{"formula": "CaGaZn", "sg": "P63/mmc, no. 194", "xc": "DFT-HSE06", "K_0 [GPa]": 45}
{"formula": "N2NiPtSr4Zn2", "sg": "I4/mmm, no. 139", "xc": "DFT-PBEsol", "K_0 [GPa]": 65}
{"formula": "Cd2S3Se3Zn4", "sg": "P3m1, no. 156", "xc": "PET-OMAD-S (machine-learned potential)", "K_0 [GPa]": 62}
{"formula": "In3AlSbPAs2", "sg": "Cm", "xc": "DFT-PBEsol", "K_0 [GPa]": 57}